We ran r²SCAN on CdHgZn2Se4 (Pmm2) and found that its lattice constant a is 4.153 Å, its cell length b is 8.299 Å and its cell parameter along the c axis is 5.982 Å.
We ran r²SCAN on Zn$_2$Mg$_2$S$_3$Se (P4/mmm, no. 123) and found that its density of electronic states g(E) within roughly 0.4 eV on either side of the Fermi level is 0.114 states/eV per atom, its G$_{Hill}$ is 52.12 GPa, its VRH-averaged elastic modulus E is 129.4 GPa, its elastic constant C$_{11}$ is 141.7 GPa, its elastic constant C$_{12}$ is 50.35 GPa and its elastic constant C$_{13}$ is 54.24 GPa.
We ran HSE12 on P substituting for Si (site 8 of 8) in Si4CGe3 (Pmm2) (12.5% P) and found that its density of electronic states g(E) within roughly 0.4 eV on either side of the Fermi level is 0.063 states/eV per atom.
When Ni2ZnSn4 (C2/m) is calculated with r²SCAN+rVV10, the density of electronic states g(E) within roughly 0.4 eV on either side of the Fermi level is 0.348 states/eV per atom.
When Mn on the Sc site in ScTe (scandium monotelluride) (P6$_3$/mmc, no. 194) (1/16 substitution) is calculated with BEEF-vdW, the density of electronic states g(E) within roughly 0.4 eV on either side of the Fermi level is 0.721 states/eV per atom, the spin polarisation in the vicinity of the Fermi level is -3.71 %, the net spin magnetisation per cell is 4.4 μ_B and the largest on-site spin moment is 3.938 μ_B.
We ran r²SCAN on GaIrSc (100) (Pnma, no. 62) (slab thickness = 6.3 Å) and found that its electron work function is 3.15 eV.
We ran N12 on In$_2$Pd$_8$La (010) (P-1, no. 2) (slab thickness = 6.2 Å) and found that its electron work function is 4.28 eV.
We ran r²SCAN on Ga$_3$In (100) (I4/mmm, no. 139) (slab thickness = 10.2 Å) and found that its electron work function is 4.23 eV.